Crystal; Symmetry; System; Functional; Remark; Result
orthorhombic RbIO₂F₂; Pca2₁, No. 29; -; r²SCAN; -; "rms displacement at 298 K (Rb, a) 0.165 Å; rms displacement at 298 K (Rb, b) 0.166 Å; rms displacement at 298 K (Rb, c) 0.167 Å; rms displacement at 298 K (I, a) 0.129 Å; rms displacement at 298 K (I, b) 0.139 Å; rms displacement at 298 K (I, c) 0.141 Å"
trigonal V₂C; P3̄m1, No. 164; -; r²SCAN; -; nearest neighbours (V–C) 2.02 Å
C2H13B11KNO; C2/m; -; r2SCAN+rVV10; -; "highest phonon frequency 3192 cm-1; highest longitudinal phonon frequency at gamma 3192 cm-1; mean phonon frequency 1022 cm-1; Debye temperature of the mean phonon frequency 1961 K; widest phonon gap 832 cm-1; zero point energy 190.1 meV/atom"
orthorhombic MgHg₂Te₃; Cmc2₁, No. 36; mobile electrons; r2SCAN + spin-orbit coupling; The undoped crystal's own electrons and holes change the coefficient by 10 μV/K or more up to 10¹⁸ per cm³ at 900 K, and the second set's often at heavier doping and lower temperature too. Those values hang on the gap, and on giving electrons and holes the same relaxation time. r2SCAN usually makes a gap too narrow. HSE06 gives these bands a gap of 0.83 eV; "Seebeck coefficient at 300 K (doping 1e+18 per cm³) -170 μV/K; Seebeck coefficient at 300 K (doping 1e+19 per cm³) -56 μV/K"